Within r2SCAN and r2SCAN+rVV10, Al3AsTe3 (Cm) (remark: signs depend on the cell's orientation) is found to have an electronic EO coefficient r42^el of 2.82 pm/V, an electronic EO coefficient r23^el of 2.88 pm/V, an electronic EO coefficient r31^el of 1.90 pm/V, an electronic EO coefficient r53^el of 1.88 pm/V, an electronic EO coefficient r21^el of 1.35 pm/V and an electronic EO coefficient r62^el of 1.31 pm/V.
Li2O2 (P-6m2) was studied in DFT-r2SCAN (remark: signs depend on the cell's orientation), where its electronic EO coefficient r22^el equals 0.92 pm/V.